Computed values

| Formula | Symmetry | Theory | Result |
|---|---|---|---|
| FeRu<sub>4</sub>Al<sub>3</sub> | P4/mmm | r²SCAN | spin-spiral stabilization energy relative to the most stable collinear configuration 15.6 meV per magnetic atom; spin rotation per unit length along the spiral propagation direction 342 ° per nm; real-space periodicity of the spiral magnetic order 11 Å; spin-spiral turn angle between the closest neighbors that turn, measured from collinear alignment 72 degrees |
| Sr(VO)<sub>2</sub>(PO<sub>4</sub>)<sub>2</sub> | Fdd2 | r²SCAN+U | spin-spiral stabilization energy relative to the most stable collinear configuration 0.0 meV per magnetic atom; spin-spiral turn angle between the closest neighbors that turn, measured from collinear alignment 0.00 degrees; spin rotation per unit length along the spiral propagation direction 0 ° per nm |
| wolframite-type MnMoO<sub>4</sub> | P2/c | r²SCAN | spin-spiral stabilization energy relative to the most stable collinear configuration 0.0 meV per magnetic atom; spin rotation per unit length along the spiral propagation direction 0 ° per nm; spin-spiral turn angle between the closest neighbors that turn, measured from collinear alignment 0.00 degrees; proportion of the spin-twist energy penalty cancelled by competing interactions 25 % |
| La3Co4Ge4 | I4/mmm | r²SCAN | spin-spiral stabilization energy relative to the most stable collinear configuration 0.0 meV per magnetic atom; spin rotation per unit length along the spiral propagation direction 0 ° per nm; spin-spiral turn angle between the closest neighbors that turn, measured from collinear alignment 0.00 degrees |
| CsLiFeCrV<sub>2</sub>O<sub>9</sub> | P2<sub>1</sub>/m | r²SCAN | spin-spiral stabilization energy relative to the most stable collinear configuration 1.6 meV per magnetic atom; spin rotation per unit length along the spiral propagation direction 292 ° per nm; real-space periodicity of the spiral magnetic order 12 Å; spin-spiral turn angle between the closest neighbors that turn, measured from collinear alignment 84 degrees |
| Fe<sub>2</sub>MoO<sub>6</sub> | Cc | r²SCAN+U | spin-spiral stabilization energy relative to the most stable collinear configuration 9.8 meV per magnetic atom; spin rotation per unit length along the spiral propagation direction 287 ° per nm; real-space periodicity of the spiral magnetic order 13 Å; spin-spiral turn angle between the closest neighbors that turn, measured from collinear alignment 49 degrees |
| ErMnSi | Pnma | r²SCAN | spin-spiral stabilization energy relative to the most stable collinear configuration 0.0 meV per magnetic atom; spin rotation per unit length along the spiral propagation direction 0 ° per nm; spin-spiral turn angle between the closest neighbors that turn, measured from collinear alignment 0.00 degrees |
| CuFeRh<sub>2</sub>O<sub>5</sub> | P-6m2 | r²SCAN+U | spin-spiral stabilization energy relative to the most stable collinear configuration 19.3 meV per magnetic atom; spin rotation per unit length along the spiral propagation direction 753 ° per nm |
| beta-MnO<sub>2</sub> | P4<sub>2</sub>/mnm | r²SCAN+U | spin-spiral stabilization energy relative to the most stable collinear configuration 1.0 meV per magnetic atom; spin rotation per unit length along the spiral propagation direction 233 ° per nm; real-space periodicity of the spiral magnetic order 15 Å; spin-spiral turn angle between the closest neighbors that turn, measured from collinear alignment 67 degrees |
| Sr2MnO3 | Pnma | r²SCAN | spin-spiral stabilization energy relative to the most stable collinear configuration 0.0 meV per magnetic atom; proportion of the spin-twist energy penalty cancelled by competing interactions 5 %; spin-spiral turn angle between the closest neighbors that turn, measured from collinear alignment 0.00 degrees; spin rotation per unit length along the spiral propagation direction 0 ° per nm |
| TcMn<sub>4</sub>OsZn<sub>2</sub>C | Pmmm | r²SCAN | spin-spiral stabilization energy relative to the most stable collinear configuration 0.0 meV per magnetic atom; spin rotation per unit length along the spiral propagation direction 0 ° per nm; spin-spiral turn angle between the closest neighbors that turn, measured from collinear alignment 0.00 degrees; proportion of the spin-twist energy penalty cancelled by competing interactions 25 % |
| NaMnP | R-3m | r²SCAN | spin-spiral stabilization energy relative to the most stable collinear configuration 0.3 meV per magnetic atom |
| NiIrSbO<sub>6</sub> | P4<sub>2</sub>nm | r²SCAN+U | spin-spiral stabilization energy relative to the most stable collinear configuration 0.0 meV per magnetic atom; proportion of the spin-twist energy penalty cancelled by competing interactions 0.00 %; spin-spiral turn angle between the closest neighbors that turn, measured from collinear alignment 0.00 degrees; spin rotation per unit length along the spiral propagation direction 0 ° per nm |
| SrNiN | Pnma | r²SCAN | spin-spiral stabilization energy relative to the most stable collinear configuration 0.0 meV per magnetic atom; proportion of the spin-twist energy penalty cancelled by competing interactions 100 %; spin-spiral turn angle between the closest neighbors that turn, measured from collinear alignment 0.00 degrees; spin rotation per unit length along the spiral propagation direction 0 ° per nm |
| Fe<sub>5</sub>Ga<sub>2</sub>Si | I4/mmm | r²SCAN | spin-spiral stabilization energy relative to the most stable collinear configuration 0.0 meV per magnetic atom; proportion of the spin-twist energy penalty cancelled by competing interactions 10 %; spin-spiral turn angle between the closest neighbors that turn, measured from collinear alignment 0.00 degrees; spin rotation per unit length along the spiral propagation direction 0 ° per nm |
| LaCoSi | P4/nmm | r²SCAN | spin-spiral stabilization energy relative to the most stable collinear configuration 0.0 meV per magnetic atom; spin rotation per unit length along the spiral propagation direction 0 ° per nm; spin-spiral turn angle between the closest neighbors that turn, measured from collinear alignment 0.00 degrees |